Cd4SSeTe2 (R3m, No. 160), (11-20) slab, slab thickness = 6.6 Å
functional: DFT-HSE06
calculated lowest direct bandgap: 2.306 eV